| compound | case | functional | remark | result |
|---|---|---|---|---|
| hydroxylated (101) surface of α-cristobalite SiO2, 4.9 OH nm⁻², all single silanols | reaction O-AlEt2* → O-AlHEt* + CH2=CH2 (β-hydride elimination; following O-H* + AlEt3 → O-AlEt2* + C2H6; the grafted Al is bonded to one O and one OH of the surface), in-plane supercell area 1.63 nm² | r2SCAN+rVV10 | - | Al-H distance at the transition state (a bond that the reaction forms) 1.68 Å; C-H distance at the transition state (a bond that the reaction breaks) 1.71 Å; Al-C distance at the transition state (a bond that the reaction breaks) 2.08 Å; lower bound on the transition state's imaginary frequency 645 cm-1 |
| Rh(111) surface, no adsorbates or surface termination groups | reaction AlHMe2 → AlMe2* + H* (dissociative adsorption), in-plane supercell area 0.99 nm² | r2SCAN+rVV10 | r2SCAN+rVV10's magnetism here may be an artefact; the saddle covers only a later part of the step | Al-H distance at the transition state (a bond that the reaction breaks) 2.45 Å; lower bound on the transition state's imaginary frequency 397 cm-1 |
| Mo(110) surface, no adsorbates or surface termination groups | reaction AlHMe2 → AlMe2* + H* (dissociative adsorption), in-plane supercell area 1.12 nm² | r2SCAN+rVV10 | - | Al-H distance at the transition state (a bond that the reaction breaks) 2.08 Å; lower bound on the transition state's imaginary frequency 403 cm-1 |